Calculated properties

In3NAs2 (space group P3m1), (11-20) surface, 6.0 Å film | r2SCAN+D3(BJ) | electron affinity (EA) 4.49 eV
rhombohedral ScGaO3(11-20) surface (space group R3c, No. 161), film thickness 10.3 Å | HSE06 hybrid DFT | electron affinity (EA) 3.13 eV
orthorhombic Al3As2Sb(100) surface (space group Imm2, No. 44), film thickness 8.3 Å | GGA-PBEsol (remark: doubtful: the k-points may have missed a band edge, or a crossing of bands) | electron affinity (EA) 4.25 eV
LiSbSe2, sheet | PBE+D3(BJ) | electron affinity (EA) 4.39 eV
trigonal Ag2LiCl2Br(11-20) surface (space group P3m1, No. 156), film thickness 3.8 Å | LAK | electron affinity (EA) 3.41 eV
diamond cubic elemental silicon(111) surface (space group Fd-3m, No. 227), slab thickness 6.3 Å, H-passivated | r2SCAN meta-GGA | electron affinity (EA) 3.41 eV
monoclinic zirconium triselenide (space group P2_1/m, No. 11), sheet, layer count 2 | r2SCAN meta-GGA | electron affinity (EA) 5.26 eV
tetragonal PbSnSe2(100) surface (space group P4/nmm, No. 129), film thickness 6.5 Å | GGA-PBEsol | electron affinity (EA) 3.89 eV